- orthorhombic Ca$_3$Cu$_4$ (Immm): DFT (r2SCAN) ΔH$_f$ -0.09 eV/atom
- cubic NaSr$_4$B$_3$N$_6$ (Im$\bar{3}$m): DFT (r2SCAN) ΔH$_f$ -1.27 eV/atom
- NbSn (P63/mmc): DFT (r2SCAN) ΔH$_f$ 0.25 eV/atom
- monoclinic LiLa$_3$MnO$_7$ (P2$_1$/m): r²SCAN+U ΔH$_f$ -3.20 eV/atom
- rhombohedral Cu$_3$VTe$_3$Se (R3m): DFT (r2SCAN) ΔH$_f$ -0.38 eV/atom
- orthorhombic Sc$_4$GaS$_6$ (Cmcm): r²SCAN+rVV10 ΔH$_f$ -1.89 eV/atom
- monoclinic CaCuSi$_2$ (P2$_1$/m): DFT (r2SCAN) ΔH$_f$ -0.43 eV/atom
- tetragonal VFeCo$_4$Ga$_2$ (P4/mmm): DFT (r2SCAN) ΔH$_f$ -0.28 eV/atom